Simulation summary

r2SCAN+rVV10 predicts that a free-standing (101) slab of polar orthorhombic (Pca21) ZrO2 with 12 cation layers (Ps along c, 1 × (OH⁻ on the + face, H⁺ on the − face) adsorbed per cell of area 37 Å²) (remark: not checked against measurements; rough, as the bare film leaves this phase) has a formation energy per pair of surface charges from the clean film and H2O (negative when energetically favoured) of -2.363 eV.
r2SCAN on r2SCAN+rVV10 geometries gives a free-standing (101) slab of polar orthorhombic (Pca21) HfO2 with 8 cation layers (polar axis: c, surface substitution: one O by 2 F, substitutions per face: 2, cell area: 36 Å²) (remark: not checked against measurements; includes the effect of the field from its faces' net charge; the bare film is only metastable; it may have no barrier to the lower form; only metastable) a reaction energy relative to the bare film per O replaced by 2 F, consuming HF and releasing H2O (negative if favorable) of -2.707 eV.
PBEsol on r2SCAN+rVV10 geometries predicts that a free-standing (011) slab of polar orthorhombic (Pca21) Hf0.5Zr0.5O2 with 8 cation layers (P ∥ c, Hf/Zr ordered in alternate planes, both faces terminated by 1 × (2 N for 3 O) per 37 Å² cell) (remark: not checked against measurements; includes the effect of the field from its faces' net charge; the bare film is only metastable) has a reaction energy per 3 O replaced by 2 N in the bare film, consuming NH3 and releasing H2O (negative if favorable) of 3.686 eV.
r2SCAN on r2SCAN+rVV10 geometries gives a freestanding AlN thin film with (0001) orientation and 6 cation layers derived from the wurtzite structure (P63mc) (2×2 cell, with 1 × (F⁻ added on the positive face and H⁺ added on the negative face) per 33 Å² cell, faces named by its polarization as cut) (remark: not checked against measurements; the film left that phase as it relaxed, and what it became depends on the search; the bare film is only metastable) a formation energy per pair of surface charges from the clean film and HF (negative when energetically favoured) of -9.178 eV.
r2SCAN+rVV10 gives a freestanding (001)-oriented film of θ-phase Al2O3 (C2/m, 6 cation layers thick) (indices based on a 11.8 × 2.9 × 5.6 Å unit cell, 2×1 supercell, coverage of 2 H2O per 34 Å² on each side) (remark: this method missed its lab check) a total-energy change on adsorption per H2O added to the pristine slab (negative if stabilizing) of -2.645 eV.